r²SCAN predicts that the niobium iron phosphide NbFeP2 [No. 62] has a Nb 4d partial density of states at the Fermi level per eV per Nb atom of 0.57, a Fe 3d partial density of states at the Fermi level per eV per Fe atom of 0.89 and a P 3p partial density of states at the Fermi level per eV per P atom of 0.11. r²SCAN+rVV10 predicts that the cesium lanthanum gallium chloride Cs2LaGaCl6 [No. 225] has a number of electrons in occupied 5p states per Cs atom of 6.0, a normalized first moment of the occupied Cs 5p projected density of states about the VBM of -8.25 eV, a number of electrons in occupied 5d states per La atom of 1.7, a number of electrons in occupied 4f states per La atom of 0.2, a normalized first moment of the occupied La 4f projected density of states about the VBM of -2.55 eV and a number of electrons in occupied 4s states per Ga atom of 1.9. r²SCAN gives intermetallic IrCu5Ga2 [No. 55] an interband imaginary permittivity ε″ at 0.5 eV of 70, an interband imaginary permittivity ε″ at 0.75 eV of 64, an interband imaginary permittivity ε″ at 1 eV of 47, an interband imaginary permittivity ε″ at 1.25 eV of 46, an interband imaginary permittivity ε″ at 1.5 eV of 31 and an interband imaginary permittivity ε″ at 2 eV of 18. r²SCAN shifted to the HSE06 gap gives the lanthanum tantalum tungsten oxide La7Ta3W4O30 [No. 2] a long-wavelength refractive index of 2.14, a high-frequency relative permittivity of 4.58, a refractive index n (λ = 589 nm) of 2.19, a long-wavelength birefringence of 0.127, a 589 nm birefringence of 0.139 and a V_d of 32. r²SCAN predicts that La3Co7Ni2 [R-3m] (remark: metallic, and in good metals electrons carry most of the heat) has a B/G ratio of 3.07, a longitudinal wave velocity of 4.21 km/s, a shear-wave speed c_s of 2.01 km/s, an average speed of sound of 2.26 km/s, a θ_D of 269 K and a minimum phonon thermal conductivity of 0.73 W m⁻¹ K⁻¹. HSE06 predicts that the copper nickel fluoride CuNiF4 [No. 7] has a highest Ni on-site moment magnitude within atom-centered spheres of 1.76 μB and a highest Cu on-site moment magnitude within atom-centered spheres of 0.82 μB. r²SCAN gives Cr2AsN [No. 59] a maximum local spin magnetic moment μ_spin within a sphere of 2.29 μB and an E(best non-AM order) − E(best AM order) of -179 meV per magnetic atom. r²SCAN gives the lanthanum nickel iridium germanide La2NiIrGe4 [No. 38] a Ni–Ge nearest-neighbor distance of 2.34 Å, an Ir–Ge nearest-neighbor distance of 2.42 Å and a La–Ge nearest-neighbor distance of 3.17 Å. r²SCAN+rVV10 predicts that the barium gallium selenide Ba5Ga2Se8 [No. 64] has an average partial charge on barium by Bader partitioning of 1.45 e, an average partial charge on gallium by Bader partitioning of 1.05 e and an average partial charge on selenium by Bader partitioning of -1.17 e. r²SCAN predicts that MgNbRuIr [F-43m] has a formation energy per atom of -0.54 eV per atom. HSE06 predicts that zinc tetracyanonickelate [No. 132] has a calculated minimum direct energy gap of 5.37 eV and a bandgap calculated with spin–orbit coupling (SOC) of 5.25 eV. r²SCAN+rVV10 gives ordered NbSe1.5S0.5 [No. 156] a reflectivity (450 nm) of 40 %, a reflectivity (550 nm) of 34 %, a reflectivity (633 nm) of 32 % and a reflectivity (650 nm) of 32 %. r²SCAN predicts that La2ZrPt4Ga3 [P-4m2] has an interband imaginary permittivity ε″ at 0.5 eV of 54, an interband imaginary permittivity ε″ at 0.75 eV of 50, an interband imaginary permittivity ε″ at 1 eV of 32, an interband imaginary permittivity ε″ at 1.25 eV of 27, an interband imaginary permittivity ε″ at 1.5 eV of 22 and an interband imaginary permittivity ε″ at 2 eV of 14. r²SCAN predicts that Ba2CuGe2Si [No. 69] has a L* of 71, a colour parameter a* of -1, a b* coordinate in CIELAB colour space of 3 and a C* (CIELAB color) of 4. r²SCAN gives intermetallic TiTa4Mo [No. 12] a number of electrons in occupied 3d states per Ti atom of 2.8, a barycentre of the filled part of the Ti 3d band referenced to the Fermi energy of -1.23 eV, a number of electrons in occupied 5d states per Ta atom of 4.0, a barycentre of the filled part of the Ta 5d band referenced to the Fermi energy of -1.85 eV, a number of electrons in occupied 4d states per Mo atom of 5.4 and a barycentre of the filled part of the Mo 4d band referenced to the Fermi energy of -2.04 eV. r²SCAN gives intermetallic ZrMnNi6 [No. 123] an absolute value of eQV_zz/h at the manganese nucleus of 2.39 MHz and a highest nuclear quadrupole resonance frequency of manganese of 0.717 MHz.